Computed values

When trigonal BiLiNF [P3m1, no. 156] is calculated with rev-vdW-DF2, the harmonic average of the effective mass of holes over crystal directions is 1.861 m_e.

We ran r²SCAN+D3(BJ) on monoclinic PtHfS$_{4}$ [P2/m, no. 10] and found that its harmonic average of the effective mass of holes over crystal directions is 0.675 m_e.

We ran DFT (PBE) on rhombohedral TaBiPb$_{2}$O$_{6}$ [R$\bar{3}$, no. 148] (uniaxial strain ε = +2% along [11$\bar{2}$0]) (remark: doubtful) and found that its harmonic average of the effective mass of holes over crystal directions is 0.503 m_e.

We ran DFT (PBE) on trigonal AlZnLiF$_{6}$ [P312, no. 149] and found that its harmonic average of the effective mass of holes over crystal directions is 2.081 m_e.

We ran PBE+D3(BJ) on rhombohedral ZnGaInO$_{4}$ [R3m, no. 160] (biaxially strained by -1.5% in the (0001) plane) and found that its harmonic average of the effective mass of holes over crystal directions is 0.991 m_e, its strain-induced change in total energy is 4.443 meV atom⁻¹ and its average of the two in-plane principal stresses (tension taken as positive) is -4.151 GPa.

When AlF3 [Pm-3m] (+2% biaxial strain in the (001) plane) is calculated with DFT (PBEsol) (remark: doubtful), the harmonic average of the effective mass of holes over crystal directions is 2.343 m_e.

We ran RPBE on tetragonal ordered Hf$_{0.25}$Zr$_{0.75}$O$_{2}$ [P$\bar{4}$2m, no. 111] (remark: doubtful) and found that its harmonic average of the effective mass of holes over crystal directions is 1.683 m_e.

We ran DFT (PBEsol) on YAl5N6 [P-3m1] (on the lattice of YGa5N6) and found that its harmonic average of the effective mass of holes over crystal directions is 0.448 m_e.

We ran DFT (PBEsol) on TiGe2O6 [C2] (-1.5% uniaxial strain along [001]) (remark: doubtful) and found that its harmonic average of the effective mass of holes over crystal directions is 3.617 m_e.

We ran DFT (PBE) on an atomically thin sheet of ordered Sn$_{0.5}$Ge$_{0.5}$O (remark: doubtful) and found that its harmonic average of the effective mass of holes over crystal directions is 2.392 m_e.

When NiPS3 [C2/m] (+1% biaxial strain in the (001) plane, other dimensions held) is calculated with DFT-LDA (remark: doubtful: the gap is so narrow that the bands may be inverted), the harmonic average of the effective mass of holes over crystal directions is 0.717 m_e.

We ran DFT (PBEsol) on rhombohedral AlScO$_{3}$ [R3c, no. 161] and found that its harmonic average of the effective mass of holes over crystal directions is 1.062 m_e, its G$_{VRH}$ is 103.3 GPa, its Young's modulus (Voigt–Reuss–Hill average) is 262.3 GPa, its C$_{11}$ is 383.4 GPa and its C$_{12}$ is 178.1 GPa. Measurements on AlScO3 (perovskite, Pnma) find a shear modulus of 140 GPa (isotropic aggregate value).